| Compound | Space group | Case | Method | Theoretical energy of the lowest unoccupied state relative to the highest occupied state [eV] |
|---|---|---|---|---|
| Ga3SbAs2 | P3m1 | Pb substituting for Ga (next to 3 As and 1 Sb), 16.7% Pb | PBEsol | 0.000 |
| dicopper tin trisulfide (Cu$_{2}$SnS$_{3}$) | Cc, #9 | P$_{S}$ (site 1 of 3), 5.56% P-doped | r2SCAN | 0.000 |
| BiSb$_{3}$SeTe$_{5}$ | Cm, #8 | - | r2SCAN+D3(BJ) | 0.117 |
| Al$_{3}$PAs$_{2}$ | C222, #21 | V$_{As}^{0}$ (site 2 of 3), calculated in a cell of 24 atoms | revPBE+D3 | 0.000 |